Formula, Space group, Functional, Result
Na6Sr3P4S16, R3m, hybrid DFT (HSE06), theoretical band gap 3.47 eV
Y₂Fe₂Ga₂C, C2/m, DFT (r2SCAN), "electrons per atom (filled shells, Y 4d) 2.1; electrons per atom (filled shells, Fe 3d) 6.6; band centre from the Fermi level (filled shells, Fe 3d) -2.61 eV; electrons per atom (filled shells, Ga 4s) 1.2; band centre from the Fermi level (filled shells, Ga 4s) -6.68 eV; electrons per atom (filled shells, Ga 4p) 2.5"
Rb₃KPo₂, P4̄m2, r²SCAN+rVV10, distance to the next valence band 0.00 eV
Sn₂Te₃, Pnma, r²SCAN+rVV10, bulk modulus 21 GPa
La₂PdPt₄Sn₃, P4̄m2, DFT (r2SCAN), nearest neighbours (Pt–Sn) 2.59 Å; nearest neighbours (Pd–Pt) 2.72 Å; nearest neighbours (La–Pt) 3.30 Å
MnFe₅, Cmmm, DFT (r2SCAN), nearest neighbours (Fe–Fe) 2.48 Å; nearest neighbours (Mn–Fe) 2.52 Å
CaY₃Ir, P2₁/m, DFT (r2SCAN), net moment 0.10 μB per atom
Ca₈In₂SiN₄, Ibam, hybrid DFT (HSE06), theoretical least direct gap 0.48 eV; theoretical band gap with spin-orbit coupling 0.42 eV